- As4Te3 (R-3m): r2SCAN (remark: without LO-TO splitting) ω_max(Γ) 238 cm-1
- TiCuZnAl (F-43m): PBEsol Debye characteristic temperature from elastic data 399.3 K
- GeH6K2 (Fm-3m): HSE06 theoretical band gap 1.92 eV
- CMo2 (P-3m1): mBEEF density of states within about 0.2 eV of the Fermi energy 0.450 states/eV per atom, average vF 6.650 10⁵ m/s
- BCuOSe (Cc), at 3 gigapascals: PBEsol static dielectric constant ε0 14.4
- Ga2TaTi4V (I4/mmm), under biaxial strain of -2% in the (001) plane: PBEsol (remark: without LO-TO splitting) ω_max(Γ) 283 cm-1
- ordered Cd0.75Hg0.25Se0.25Te0.75 (R3m): PET-OMAD-S (machine-learned potential) Voigt–Reuss–Hill shear modulus 13.69 GPa, Hill-averaged Young's modulus 37.05 GPa, elastic stiffness c11 64.64 GPa, elastic stiffness c12 32.64 GPa, elastic stiffness c13 28.52 GPa, elastic stiffness c33 69.85 GPa
- zinc molybdate (P2_1/c): r²SCAN+D3(BJ) n_avg (long-wavelength limit, mean over directions) 1.521
- ordered In0.5Al0.5As0.5Sb0.5 (Pmm2): HISS+SOC average volume per atom 28.1 Å^3/atom
- ordered In0.5Ga0.25Al0.25S (I-4): HSE06 (remark: without LO-TO splitting) ω_max(Γ) 441 cm-1
- wurtzite lanthanum nitride (P6_3mc): evGW@r²SCAN theoretical band gap 2.55 eV
- CNb3 (Cmcm): PET-OMat-S (machine-learned potential) (remark: without LO-TO splitting) ω_max(Γ) 442 cm-1
- In3Al2SbTe6 (C2/m): LDA density of states within about 0.4 eV of the Fermi energy 0.319 states/eV per atom, energy of mixing ΔE_mix (reference states: InSbTe2 and InAlTe2, both in space group R-3m) 11.72 meV per atom
- AsGeRu2Sr (I4mm): PET-OMat-S (machine-learned potential) average volume per atom 19.7 Å^3/atom
- Al2CaTe4 (I422): rev-vdW-DF2 bulk modulus B0 30 GPa
- Al3AsIn4N6 (R3m): HSE12 theoretical band gap 0.00 eV
- AlB2-type niobium diboride (P6/mmm): r2SCAN E_form -0.76 eV per atom [measured: formation enthalpy = -246.9 kJ/mol (hexagonal)]
- AlIrMnTa (F-43m): LDA (remark: without LO-TO splitting) ω_max(Γ) 319 cm-1
- BeCdS4Zn2 (P3m1), in the unit cell of MgBeZn2S4: PBEsol (remark: without LO-TO splitting) ω_max(Γ) 600 cm-1
- SiZn2Zr (P4/mmm), in the unit cell of TiZn2Si: r2SCAN density of states within about 0.2 eV of the Fermi energy 0.204 states/eV per atom, average vF 9.480 10⁵ m/s, polarization-averaged intraband plasma energy 6.168 eV, ωp (basal plane) 6.565 eV, intraband plasma frequency ωp (E ∥ c) 5.284 eV, direction-averaged ρλ 13.80 10⁻¹⁶ Ω m²
- HfNi2Si2 (I4/mmm), at 10 gigapascals: r2SCAN (remark: without LO-TO splitting) ω_max(Γ) 560 cm-1
- La6Te4SO (C2/m): MACE-MPA-0 (machine-learned potential) E_form -1.84 eV per atom
- ordered In0.5Ga0.5As0.5Sb0.5 (Cc): PET-OMAD-S (machine-learned potential) (remark: without LO-TO splitting) ω_max(Γ) 242 cm-1
- AgF6Sn (P-1): HSE06 (remark: without LO-TO splitting) ω_max(Γ) 607 cm-1